Calculated properties

| Formula | Space group | System | Theory | Remark | Result |
|---|---|---|---|---|---|
| Tm$_7$P$_3$S$_6$ | P$\bar{3}$1m, no. 162 | (2$\bar{1}$$\bar{1}$2) face, against: TiO2 | G0W0 from r2SCAN, with the vacuum from r2SCAN | 4f levels left out | G0W0 ionization potential 5.48 eV; electron affinity χ at the G_0W_0 level 4.02 eV |
| RaZnAlSbTe$_2$ | P222$_1$, no. 17 | (1 0 0) face | band alignment in G0W0 (on r2SCAN's bands) | - | G0W0 ionization potential 5.11 eV; depth of the G0W0 conduction band minimum below the vacuum level at the most stable surface 3.39 eV |
| AlGeAsO$_6$ | P4$_2$nm, no. 102 | (1 0 0) face | band alignment in G0W0 (on r2SCAN's bands) | - | G0W0 ionization potential 10.18 eV; depth of the G0W0 conduction band minimum below the vacuum level at the most stable surface 5.33 eV |
| CsAg | Fm-3m | (100) surface | band alignment in G0W0 (on r2SCAN's bands) | - | G0W0 ionization potential 4.45 eV; depth of the G0W0 conduction band minimum below the vacuum level at the most stable surface 2.28 eV |
| BaSn2O5 | P-1 | (001) surface | G0W0 from r2SCAN, with the vacuum from r2SCAN | - | G0W0 ionization potential 5.48 eV; electron affinity χ at the G_0W_0 level 0.60 eV |
| KNa$_3$Ga$_4$Te$_8$ | P2$_1$, no. 4 | (1 1 $\bar{1}$) face, against: water | G0W0 from r2SCAN, with the vacuum from r2SCAN | from the mean of two faces 1.2 eV apart; about 0.3 eV more on a face of like energy | G0W0 ionization potential 6.12 eV; electron affinity χ at the G_0W_0 level 3.38 eV |
| KNa$_2$BiO$_4$ | P2/c, no. 13 | (1 0 $\bar{1}$) face, against: water | band alignment in G0W0 (on r2SCAN's bands) | - | G0W0 ionization potential 6.39 eV; electron affinity χ at the G_0W_0 level 2.88 eV; E$_{CBM}$ − E(H⁺/H₂) at pH 7 (G0W0, vacuum energy scale) 1.14 eV; OER overpotential χ(O₂) supplied by the G₀W₀ valence band edge at pH 7 1.13 eV; limiting driving force for water splitting at pH 7 on the most stable surface (G0W0) 1.13 eV |
| Cs$_2$LiAlAs$_2$ | Ibam, no. 72 | (0 1 0) face | band alignment in G0W0 (on r2SCAN's bands) | - | G0W0 ionization potential 2.25 eV; electron affinity χ at the G_0W_0 level -0.34 eV |
| LiPtAsS$_2$ | P2$_1$, no. 4 | (0 0 1) face, against: InP | band alignment in G0W0 (on r2SCAN's bands) | about 0.8 eV less on a face of like energy | G0W0 ionization potential 6.68 eV; electron affinity χ at the G_0W_0 level 4.12 eV; VBO for holes coming from InP (G₀W₀, most stable face) 0.69 eV |
| SnMoO$_4$F$_2$ | P$\bar{1}$, no. 2 | (0 0 1) face | band alignment in G0W0 (on r2SCAN's bands) | - | G0W0 ionization potential 11.16 eV; depth of the G0W0 conduction band minimum below the vacuum level at the most stable surface 5.33 eV |
| V2O5·3H2O | P1 | (001) surface | band alignment in G0W0 (on r2SCAN's bands) | - | G0W0 ionization potential 10.60 eV; electron affinity χ at the G_0W_0 level 7.30 eV |
| InClF₂ (100) | C222₁, no. 20 | - | G0W0 from r2SCAN, with the vacuum from r2SCAN | - | G0W0 ionization potential 11.53 eV; electron affinity χ at the G_0W_0 level 5.90 eV |
| PbGaF$_7$ | P2$_1$, no. 4 | (1 0 0) face | band alignment in G0W0 (on r2SCAN's bands) | - | G0W0 ionization potential 13.54 eV; depth of the G0W0 conduction band minimum below the vacuum level at the most stable surface 8.75 eV |
| LiGeSeS | P$\bar{1}$, no. 2 | (1 0 0) face, against: water | band alignment in G0W0 (on r2SCAN's bands) | - | G0W0 ionization potential 6.14 eV; electron affinity χ at the G_0W_0 level 3.28 eV; E$_{CBM}$ − E(H⁺/H₂) at pH 7 (G0W0, vacuum energy scale) 0.75 eV; OER overpotential χ(O₂) supplied by the G₀W₀ valence band edge at pH 7 0.89 eV; limiting driving force for water splitting at pH 7 on the most stable surface (G0W0) 0.75 eV |
| Ga2AlGe3As3O18 | P312 | (0001) surface | G0W0 from r2SCAN, with the vacuum from r2SCAN | - | G0W0 ionization potential 11.06 eV; electron affinity χ at the G_0W_0 level 6.25 eV |
| TlBi$_4$V$_5$W$_4$O$_{32}$ | P1, no. 1 | (0 0 1) face | band alignment in G0W0 (on r2SCAN's bands) | - | G0W0 ionization potential 10.13 eV; depth of the G0W0 conduction band minimum below the vacuum level at the most stable surface 7.74 eV |
| KMgAs | P4/nmm | (001) surface | band alignment in G0W0 (on r2SCAN's bands) | - | G0W0 ionization potential 2.99 eV; electron affinity χ at the G_0W_0 level 0.48 eV |
| LiLa$_3$SiS$_7$ | P6$_3$, no. 173 | (10$\bar{1}$0) face, against: water | band alignment in G0W0 (on r2SCAN's bands) | about 1.1 eV less on a face of like energy | G0W0 ionization potential 6.72 eV; electron affinity χ at the G_0W_0 level 3.49 eV; OER overpotential χ(O₂) supplied by the G₀W₀ valence band edge at pH 7 1.47 eV |
| Pb$_4$Zr$_3$TiO$_{12}$ (PZT 75/25) | I4mm, no. 107 | (1 0 0) face | band alignment in G0W0 (on r2SCAN's bands) | - | G0W0 ionization potential 6.30 eV; depth of the G0W0 conduction band minimum below the vacuum level at the most stable surface 2.51 eV |
| Cs$_2$LiGaAs$_2$ | Ibam, no. 72 | (0 1 0) face | band alignment in G0W0 (on r2SCAN's bands) | - | G0W0 ionization potential 2.30 eV; depth of the G0W0 conduction band minimum below the vacuum level at the most stable surface 0.19 eV |
| RbAl$_3$Sb$_2$Te$_2$ | I$\bar{4}$m2, no. 119 | (0 0 1) face | band alignment in G0W0 (on r2SCAN's bands) | - | G0W0 ionization potential 2.86 eV; depth of the G0W0 conduction band minimum below the vacuum level at the most stable surface 0.53 eV |
| chalcopyrite lithium gallium ditelluride | I$\bar{4}$2d, no. 122 | (1 1 0) face, against: water | band alignment in G0W0 (on r2SCAN's bands) | about 0.3 eV less on a face of like energy | G0W0 ionization potential 6.51 eV; electron affinity χ at the G_0W_0 level 3.56 eV; OER overpotential χ(O₂) supplied by the G₀W₀ valence band edge at pH 7 1.26 eV |
| Bi6MoO9Cl6 | P21/m | (001) surface | band alignment in G0W0 (on r2SCAN's bands) | - | G0W0 ionization potential 8.74 eV; depth of the G0W0 conduction band minimum below the vacuum level at the most stable surface 6.51 eV |
| KAlTe$_2$ | Fdd2, no. 43 | (0 1 0) face, against: water | band alignment in G0W0 (on r2SCAN's bands) | - | G0W0 ionization potential 6.11 eV; electron affinity χ at the G_0W_0 level 2.45 eV; E$_{CBM}$ − E(H⁺/H₂) at pH 7 (G0W0, vacuum energy scale) 1.58 eV; OER overpotential χ(O₂) supplied by the G₀W₀ valence band edge at pH 7 0.85 eV; limiting driving force for water splitting at pH 7 on the most stable surface (G0W0) 0.85 eV |